Relaxed structures from a DFT study of interstitial H at the Ga core of the 90° Shockley partial in GaSb (F-43m)

They can include metastable forms and reference structures, such as a clean host or a free molecule. Learned potentials proposed many of the starting structures, and made any amorphous part.

The defect in the dipole's cell (Ga288HSb288, charge -1), relaxed in r2SCAN:
577
Lattice="21.2393 -21.3152 0.0118 23.7565 21.3152 -0.032 0 0 17.3492" pbc="T T T"
Sb 22.119 -18.212 0.013
Ga 24.593 -17.311 0.01
Sb 24.486 -14.654 0.007
Sb 16.973 -14.64 0.01
Ga 19.483 -13.751 0.013
Ga 26.953 -13.722 0.001
Sb 11.879 -11.099 0.021
Sb 19.444 -11.089 0.01
Sb 26.918 -11.08 -0.001
Ga 21.953 -10.207 0.005
Sb 29.426 -7.565 -0.005
Sb 21.986 -7.546 0.007
Ga 24.492 -6.656 0.003
Ga 31.916 -6.702 0.016
Ga 9.271 -6.627 0.002
Sb 31.964 -4.052 0.015
Sb 9.215 -3.959 0.025
Sb 17.106 -3.985 -0.003
Sb 24.609 -3.995 0.003
Ga 4.152 -3.119 0.032
Ga 19.653 -3.108 0
Ga 27.119 -3.096 -0.006
Sb 20.011 -0.461 0
Ga 1.229 0.443 0.035
Sb 22.851 3.103 -0.004
Sb 38.349 3.062 0.006
Sb 15.515 3.233 -0.004
Ga 25.374 4.013 -0.004
Ga 40.847 4.017 -0.01
Ga 17.992 4.054 0
Sb 33.093 6.609 0.027
Sb 18.061 6.686 0.003
Sb 25.496 6.668 -0.002
Ga 35.628 7.524 -0.009
Ga 20.544 7.563 -0.004
Ga 28.018 7.553 0.003
Sb 20.567 10.209 0
Sb 28.061 10.215 0.003
Ga 15.604 11.044 0.024
Ga 23.053 11.106 -0.009
Ga 30.583 11.104 0.02
Sb 23.016 13.761 -0.011
Sb 30.524 13.771 0.022
Ga 18.049 14.572 -0.016
Ga 25.511 14.649 -0.007
Sb 25.407 17.307 -0.018
Ga 20.403 18.18 -0.016
Sb 3.768 -0.459 0.1
Ga 8.596 0.428 0.076
Ga 33.071 3.917 0.07
Sb 15.579 13.681 0.066
Ga 34.464 -3.261 0.188
Ga 14.946 0.674 0.338
Sb 34.983 -0.682 0.694
Ga 12.658 0.669 1.338
Sb 37.621 -0.656 1.919
Sb 13.221 -3.861 2.016
Sb 11.875 3.16 2.015
Sb 30.623 -11.1 2.143
Sb 10.653 -7.505 2.103
Ga 13.174 -6.57 2.064
Ga 15.843 -3.047 2.14
Sb 31.101 -0.496 2.122
Ga 26.275 0.461 2.093
Ga 42.513 0.469 2.14
Ga 7.029 4.049 2.121
Ga 14.286 4.147 2.13
Ga 9.413 7.588 2.095
Sb 18.387 -18.194 2.179
Ga 20.878 -17.296 2.182
Sb 20.751 -14.643 2.177
Sb 28.187 -14.626 2.152
Ga 15.656 -13.793 2.179
Ga 23.244 -13.756 2.173
Sb 15.649 -11.106 2.171
Sb 23.2 -11.101 2.17
Ga 33.122 -10.29 2.158
Ga 10.597 -10.186 2.191
Ga 18.173 -10.207 2.18
Ga 25.689 -10.205 2.171
Sb 33.111 -7.663 2.165
Sb 25.715 -7.552 2.169
Sb 18.214 -7.534 2.187
Ga 20.74 -6.659 2.178
Ga 28.208 -6.673 2.161
Sb 5.447 -4.012 2.203
Sb 20.863 -3.995 2.185
Sb 28.301 -4.017 2.162
Ga 38.002 -3.271 2.167
Ga 30.795 -3.154 2.186
Ga 23.388 -3.095 2.168
Ga 7.936 -3.02 2.221
Sb 16.413 -0.431 2.24
Sb 23.726 -0.445 2.151
Ga 18.901 0.444 2.2
Ga 5.073 0.459 2.248
Sb 4.59 3.102 2.168
Sb 19.144 3.1 2.171
Sb 26.631 3.106 2.152
Ga 36.934 3.863 2.167
Ga 21.639 3.999 2.168
Ga 29.201 3.97 2.16
Sb 29.288 6.641 2.163
Sb 36.882 6.571 2.156
Sb 21.756 6.653 2.166
Sb 14.348 6.756 2.166
Ga 31.831 7.517 2.208
Ga 16.842 7.56 2.173
Ga 24.253 7.56 2.166
Sb 16.85 10.192 2.187
Sb 24.294 10.217 2.163
Sb 31.835 10.205 2.206
Ga 19.325 11.086 2.17
Ga 26.797 11.114 2.169
Sb 19.285 13.732 2.168
Sb 26.78 13.774 2.16
Ga 21.759 14.632 2.16
Sb 21.652 17.285 2.15
Ga 24.123 18.188 2.151
Sb 23.772 20.848 2.16
Ga 35.585 -6.817 2.276
Sb 34.286 3.012 2.292
Ga 29.31 14.619 2.273
Sb 35.559 -4.186 2.375
Sb 7.656 -0.357 2.406
Ga 33.547 0.447 2.61
Sb 12.702 -0.345 3.87
Ga 12.075 -2.923 4.234
Sb 41.226 -0.467 4.245
Ga 29.87 0.451 4.242
Ga 38.654 0.451 4.202
Ga 10.669 4.103 4.217
Sb 10.651 6.732 4.248
Sb 22.126 -18.207 4.35
Sb 16.969 -14.652 4.343
Sb 24.479 -14.656 4.343
Ga 19.481 -13.761 4.343
Ga 26.957 -13.769 4.335
Sb 19.445 -11.1 4.342
Sb 26.905 -11.123 4.334
Ga 29.385 -10.253 4.318
Ga 21.953 -10.216 4.339
Ga 14.397 -10.15 4.331
Sb 21.991 -7.557 4.339
Sb 29.379 -7.621 4.329
Sb 14.401 -7.464 4.303
Ga 31.879 -6.85 4.332
Ga 24.491 -6.658 4.335
Ga 10.381 -6.127 4.348
H 11.911 -5.642 4.328
Sb 31.88 -4.233 4.33
Sb 24.608 -4.001 4.331
Ga 19.609 -3.09 4.348
Ga 27.111 -3.106 4.327
Sb 27.382 -0.452 4.303
Ga 1.249 0.454 4.328
Sb 15.442 3.113 4.276
Sb 22.861 3.101 4.333
Sb 38.318 3.095 4.32
Sb 8.204 3.217 4.322
Ga 17.925 3.99 4.334
Ga 25.386 4.003 4.323
Ga 40.842 4.004 4.307
Sb 18.033 6.641 4.34
Sb 25.504 6.664 4.327
Ga 20.52 7.533 4.333
Ga 35.624 7.516 4.335
Ga 13.123 7.596 4.334
Ga 28.024 7.561 4.326
Sb 13.114 10.219 4.34
Sb 20.555 10.184 4.333
Sb 28.073 10.225 4.327
Ga 23.04 11.091 4.334
Ga 30.555 11.237 4.337
Sb 23.003 13.747 4.33
Sb 30.801 13.88 4.334
Ga 18.05 14.594 4.347
Ga 25.495 14.631 4.325
Sb 25.39 17.291 4.318
Ga 20.409 18.196 4.314
Ga 24.601 -17.305 4.35
Sb 11.882 -11.102 4.352
Ga 16.945 -6.616 4.353
Sb 39.215 -4.073 4.362
Sb 17.037 -3.939 4.363
Sb 9.406 -3.656 4.363
Ga 4.124 -3.124 4.353
Sb 3.755 -0.463 4.352
Sb 19.986 -0.443 4.421
Ga 15.172 0.448 4.391
Ga 22.533 0.45 4.359
Sb 30.432 3.066 4.357
Sb 33.086 6.598 4.406
Ga 15.614 11.029 4.365
Sb 15.599 13.656 4.406
Ga 34.289 -3.288 4.541
Ga 33.054 3.905 4.466
Ga 8.785 0.644 4.684
Sb 33.801 -0.695 5.064
Ga 11.074 0.648 5.683
Sb 31.151 -0.668 6.261
Sb 37.664 -0.505 6.434
Ga 42.493 0.453 6.42
Sb 11.812 3.139 6.369
Ga 9.425 7.571 6.438
Ga 29.293 14.59 6.388
Sb 18.36 -18.207 6.513
Ga 20.858 -17.311 6.517
Sb 20.738 -14.654 6.517
Sb 28.186 -14.617 6.519
Ga 23.234 -13.769 6.514
Ga 15.703 -13.742 6.511
Sb 15.672 -11.073 6.496
Sb 23.188 -11.112 6.512
Sb 30.628 -11.106 6.484
Ga 33.113 -10.254 6.52
Ga 10.601 -10.185 6.519
Ga 18.193 -10.196 6.509
Ga 25.677 -10.221 6.501
Sb 25.697 -7.571 6.506
Sb 33.106 -7.627 6.529
Sb 18.232 -7.533 6.503
Ga 20.754 -6.659 6.505
Ga 28.189 -6.71 6.5
Ga 13.18 -6.57 6.527
Sb 28.252 -4.067 6.503
Sb 5.419 -4.046 6.505
Sb 20.876 -4 6.5
Sb 13.221 -3.862 6.481
Ga 30.741 -3.269 6.478
Ga 37.961 -3.17 6.51
Ga 23.402 -3.101 6.502
Ga 7.896 -3.047 6.518
Sb 23.751 -0.453 6.515
Ga 26.257 0.479 6.494
Sb 4.592 3.115 6.509
Sb 19.122 3.09 6.507
Sb 26.613 3.121 6.503
Ga 14.298 4.001 6.461
Ga 21.631 3.986 6.498
Ga 29.163 4.009 6.496
Ga 37.039 3.992 6.526
Ga 7.041 4.062 6.517
Sb 21.75 6.646 6.502
Sb 14.324 6.651 6.483
Sb 29.274 6.67 6.503
Sb 36.948 6.658 6.501
Ga 16.81 7.522 6.51
Ga 24.252 7.545 6.496
Ga 31.809 7.558 6.538
Sb 16.837 10.164 6.532
Sb 24.291 10.203 6.5
Sb 31.83 10.232 6.488
Ga 19.319 11.055 6.502
Ga 26.795 11.095 6.491
Sb 19.293 13.701 6.5
Sb 26.767 13.755 6.492
Ga 21.757 14.639 6.496
Sb 21.655 17.298 6.488
Ga 24.13 18.199 6.484
Sb 23.799 20.863 6.463
Sb 10.658 -7.502 6.59
Ga 35.593 -6.804 6.579
Sb 35.565 -4.174 6.648
Ga 15.804 -3.006 6.561
Sb 7.325 -0.43 6.616
Ga 18.675 0.449 6.583
Ga 4.849 0.454 6.557
Sb 34.519 3.064 6.635
Sb 16.077 -0.346 6.737
Ga 35.237 0.492 6.944
Sb 11.067 -0.416 8.195
Ga 11.719 -3.009 8.545
Ga 30.135 0.453 8.544
Sb 27.55 -0.455 8.595
Sb 41.384 -0.469 8.626
Ga 38.902 0.435 8.554
Sb 30.47 3.095 8.635
Ga 10.683 4.087 8.556
Sb 10.643 6.713 8.606
Ga 13.127 7.553 8.647
Sb 30.525 13.771 8.644
Sb 22.119 -18.212 8.687
Ga 24.594 -17.311 8.686
Sb 24.486 -14.654 8.682
Sb 16.973 -14.64 8.685
Ga 19.483 -13.751 8.688
Ga 26.953 -13.723 8.675
Sb 11.878 -11.097 8.692
Sb 19.444 -11.089 8.683
Sb 26.918 -11.08 8.673
Ga 14.407 -10.192 8.673
Ga 21.953 -10.207 8.681
Ga 29.409 -10.211 8.652
Sb 29.426 -7.565 8.668
Sb 14.484 -7.519 8.661
Sb 21.986 -7.546 8.681
Ga 24.492 -6.656 8.677
Ga 31.916 -6.703 8.69
Ga 9.274 -6.625 8.699
Ga 17.007 -6.649 8.69
Sb 31.964 -4.052 8.689
Sb 39.206 -4.103 8.654
Sb 9.215 -3.959 8.687
Sb 17.109 -3.987 8.671
Sb 24.609 -3.995 8.676
Ga 4.152 -3.118 8.68
Ga 19.655 -3.108 8.676
Ga 27.119 -3.096 8.668
Sb 20.012 -0.461 8.677
Ga 1.23 0.443 8.709
Ga 22.523 0.457 8.659
Sb 8.266 3.107 8.658
Sb 22.852 3.103 8.672
Sb 38.349 3.062 8.679
Sb 15.512 3.231 8.673
Ga 33.072 3.917 8.743
Ga 25.375 4.013 8.671
Ga 40.847 4.016 8.665
Ga 17.989 4.052 8.675
Sb 33.094 6.609 8.694
Sb 18.06 6.684 8.679
Sb 25.496 6.668 8.672
Ga 35.627 7.526 8.67
Ga 20.543 7.562 8.672
Ga 28.018 7.554 8.674
Sb 13.12 10.181 8.657
Sb 20.567 10.208 8.677
Sb 28.062 10.215 8.668
Ga 15.604 11.044 8.699
Ga 23.053 11.105 8.667
Ga 30.584 11.104 8.678
Sb 15.578 13.681 8.741
Sb 23.016 13.761 8.666
Ga 18.049 14.572 8.659
Ga 25.51 14.649 8.658
Sb 25.407 17.308 8.656
Ga 20.402 18.18 8.658
Sb 3.769 -0.458 8.77
Ga 8.598 0.428 8.75
Ga 34.464 -3.261 8.862
Ga 14.946 0.669 9.012
Sb 34.983 -0.682 9.367
Ga 12.654 0.655 10.008
Sb 37.621 -0.656 10.593
Sb 13.225 -3.867 10.679
Sb 11.874 3.149 10.694
Sb 28.186 -14.625 10.827
Ga 23.245 -13.758 10.848
Sb 15.652 -11.112 10.848
Sb 23.201 -11.102 10.844
Sb 30.622 -11.101 10.818
Ga 33.121 -10.289 10.833
Ga 25.69 -10.205 10.845
Sb 33.11 -7.663 10.839
Sb 25.718 -7.553 10.842
Ga 28.21 -6.673 10.834
Ga 13.178 -6.558 10.767
Sb 28.302 -4.016 10.836
Ga 38.002 -3.271 10.842
Ga 15.854 -3.052 10.816
Ga 23.393 -3.093 10.843
Sb 31.102 -0.496 10.796
Sb 23.729 -0.444 10.826
Ga 26.278 0.463 10.768
Ga 42.512 0.469 10.814
Sb 4.593 3.095 10.842
Sb 19.144 3.099 10.846
Sb 26.634 3.108 10.826
Ga 36.934 3.86 10.842
Ga 21.639 4 10.843
Ga 29.205 3.972 10.834
Ga 7.028 4.051 10.795
Ga 14.283 4.143 10.807
Sb 29.293 6.646 10.835
Sb 36.884 6.568 10.831
Sb 21.758 6.655 10.841
Sb 14.346 6.753 10.842
Ga 9.412 7.587 10.77
Ga 16.84 7.557 10.849
Ga 24.256 7.562 10.84
Sb 24.301 10.221 10.839
Sb 31.864 10.203 10.85
Ga 19.324 11.085 10.845
Ga 26.808 11.115 10.835
Sb 19.284 13.731 10.844
Sb 26.782 13.778 10.834
Ga 21.758 14.632 10.835
Ga 29.296 14.674 10.832
Sb 21.651 17.285 10.825
Ga 24.122 18.189 10.822
Sb 23.772 20.848 10.833
Sb 18.388 -18.196 10.853
Ga 20.879 -17.297 10.856
Sb 20.752 -14.644 10.851
Ga 15.658 -13.798 10.856
Ga 10.62 -10.162 10.865
Ga 18.176 -10.211 10.856
Sb 10.63 -7.465 10.851
Sb 18.23 -7.537 10.872
Ga 20.752 -6.659 10.858
Sb 5.455 -3.974 10.866
Sb 20.868 -3.995 10.859
Ga 30.796 -3.154 10.861
Ga 7.966 -3.03 10.899
Sb 16.409 -0.435 10.917
Ga 5.082 0.449 10.921
Ga 18.9 0.443 10.876
Ga 31.839 7.51 10.878
Sb 16.848 10.19 10.863
Ga 35.584 -6.817 10.95
Sb 35.558 -4.186 11.05
Sb 34.286 3.011 10.965
Sb 7.674 -0.364 11.087
Ga 33.548 0.446 11.284
Sb 12.665 -0.385 12.544
Ga 12.078 -2.983 12.902
Sb 41.226 -0.467 12.919
Ga 38.653 0.45 12.876
Ga 29.872 0.451 12.917
Ga 10.67 4.101 12.893
Sb 10.651 6.731 12.923
Sb 22.128 -18.208 13.024
Ga 24.604 -17.31 13.025
Sb 16.972 -14.656 13.018
Sb 24.48 -14.66 13.017
Ga 19.484 -13.765 13.018
Ga 26.956 -13.769 13.01
Sb 11.88 -11.106 13.028
Sb 19.449 -11.105 13.017
Sb 26.905 -11.123 13.009
Ga 29.385 -10.252 12.992
Ga 14.394 -10.16 13.005
Ga 21.957 -10.218 13.014
Sb 22.004 -7.559 13.014
Sb 29.379 -7.62 13.003
Sb 14.409 -7.467 12.979
Ga 31.878 -6.849 13.007
Ga 24.501 -6.658 13.01
Ga 16.958 -6.61 13.028
Ga 9.391 -6.505 13.03
Sb 31.88 -4.232 13.004
Sb 39.215 -4.073 13.036
Sb 24.611 -4.001 13.006
Sb 17.046 -3.937 13.038
Sb 9.41 -3.793 13.034
Ga 4.119 -3.124 13.026
Ga 19.619 -3.087 13.023
Ga 27.114 -3.105 13.002
Sb 3.757 -0.463 13.026
Sb 27.384 -0.452 12.978
Ga 1.249 0.453 13.003
Ga 22.537 0.454 13.033
Sb 15.432 3.096 12.95
Sb 22.866 3.104 13.007
Sb 30.433 3.067 13.031
Sb 38.319 3.093 12.994
Sb 8.203 3.222 12.997
Ga 17.917 3.98 13.008
Ga 25.391 4.009 12.998
Ga 40.844 4.001 12.982
Sb 18.03 6.635 13.015
Sb 25.512 6.672 13.001
Ga 20.518 7.53 13.008
Ga 35.628 7.51 13.01
Ga 13.122 7.597 13.009
Ga 28.037 7.565 13
Sb 13.113 10.22 13.014
Sb 20.556 10.182 13.007
Sb 28.085 10.237 13.001
Ga 15.613 11.029 13.04
Ga 23.042 11.091 13.008
Ga 30.611 11.146 13.011
Sb 23.006 13.747 13.004
Sb 30.617 13.833 13.003
Ga 18.048 14.594 13.021
Ga 25.498 14.637 13
Sb 25.387 17.294 12.993
Ga 20.409 18.197 12.989
Sb 19.988 -0.441 13.097
Ga 15.149 0.423 13.065
Ga 33.056 3.901 13.141
Sb 33.089 6.596 13.081
Sb 15.598 13.656 13.081
Ga 34.289 -3.288 13.215
Ga 8.786 0.653 13.363
Sb 33.802 -0.694 13.739
Ga 11.069 0.643 14.371
Sb 31.152 -0.668 14.936
Sb 11.815 3.136 15.042
Sb 37.665 -0.505 15.109
Ga 42.493 0.452 15.094
Ga 14.299 4 15.135
Ga 9.423 7.573 15.111
Sb 23.799 20.864 15.138
Sb 18.361 -18.208 15.188
Ga 20.859 -17.312 15.192
Sb 20.74 -14.655 15.192
Sb 28.185 -14.616 15.193
Ga 23.235 -13.77 15.188
Ga 15.705 -13.745 15.184
Sb 15.674 -11.076 15.169
Sb 23.19 -11.114 15.187
Sb 30.627 -11.105 15.158
Ga 33.113 -10.253 15.194
Ga 10.62 -10.168 15.198
Ga 18.196 -10.199 15.182
Ga 25.679 -10.222 15.176
Sb 25.7 -7.572 15.183
Sb 33.105 -7.627 15.204
Sb 10.63 -7.472 15.196
Sb 18.247 -7.537 15.169
Ga 20.766 -6.658 15.175
Ga 28.191 -6.71 15.176
Ga 13.172 -6.559 15.171
Sb 28.253 -4.067 15.178
Sb 5.428 -4.009 15.189
Sb 20.88 -4 15.176
Sb 13.213 -3.866 15.159
Ga 30.742 -3.269 15.153
Ga 37.961 -3.17 15.185
Ga 7.926 -3.058 15.189
Ga 23.405 -3.1 15.176
Ga 15.807 -3.011 15.232
Sb 23.753 -0.452 15.189
Ga 4.854 0.444 15.235
Ga 26.259 0.48 15.168
Sb 4.594 3.108 15.185
Sb 19.121 3.089 15.18
Sb 26.615 3.123 15.178
Ga 21.631 3.986 15.172
Ga 29.166 4.01 15.171
Ga 37.04 3.988 15.2
Ga 7.04 4.064 15.193
Sb 21.752 6.647 15.175
Sb 14.324 6.65 15.156
Sb 29.278 6.672 15.181
Sb 36.951 6.655 15.175
Ga 16.81 7.521 15.183
Ga 24.255 7.547 15.171
Ga 31.816 7.549 15.217
Sb 16.836 10.163 15.205
Sb 24.297 10.206 15.173
Sb 31.855 10.228 15.193
Ga 19.319 11.055 15.176
Ga 26.805 11.095 15.174
Sb 19.293 13.701 15.173
Sb 26.77 13.757 15.167
Ga 21.757 14.639 15.17
Ga 29.28 14.645 15.175
Sb 21.655 17.298 15.162
Ga 24.129 18.201 15.163
Ga 35.592 -6.804 15.254
Sb 35.565 -4.173 15.322
Sb 7.334 -0.44 15.287
Ga 18.672 0.447 15.256
Sb 34.519 3.063 15.311
Sb 16.07 -0.35 15.412
Ga 35.238 0.491 15.619
Sb 11.069 -0.415 16.883
Ga 11.72 -3.008 17.241
Ga 38.902 0.435 17.229
Ga 30.135 0.453 17.219
Ga 10.682 4.091 17.227
Ga 14.405 -10.188 17.341
Ga 29.409 -10.211 17.328
Sb 14.481 -7.514 17.297
Ga 17.006 -6.648 17.337
Sb 39.206 -4.102 17.329
Sb 27.549 -0.455 17.27
Sb 41.384 -0.469 17.301
Ga 22.522 0.457 17.332
Sb 8.267 3.108 17.331
Sb 30.47 3.094 17.311
Sb 10.642 6.716 17.278
Ga 13.127 7.554 17.321
Sb 13.12 10.181 17.33
